First-principles data

* LaZnPO [R-3m]: PET-OMat-S (machine-learned potential) compression modulus 91 GPa
* RbFeSe2 [C2/c], +0.8% biaxial strain in the (010) plane: HSE12s largest atomic spin magnetic moment 3.887 μB [measured: unstrained RbFeSe2 (C2/c): ordered moment = 2.66 μB (for Fe, moment perpendicular to chain)]
* ordered In<sub>0.5</sub>Al<sub>0.5</sub>Cl<sub>3</sub> [No. 5]: BEEF-vdW lowest zone-center optical phonon frequency (negative if imaginary) 78.42 cm-1
* spinel Fe<sub>2</sub>PbO<sub>4</sub>: PBEsol (remark: not the ground state) lowest zone-center optical phonon frequency (negative if imaginary) 93.65 cm-1